Simulation summary

HISS run on an O vacancy with added F near the interface of amorphous Al2O3 on amorphous SiO2, 1.7 Å into the amorphous SiO2 from interface 1 (remark: one site in one model; one charge is only metastable; the same calculation in HSE06 missed its lab check) finished: ε(+1/0) − E_VBM, a-Al2O3 = 6.89 eV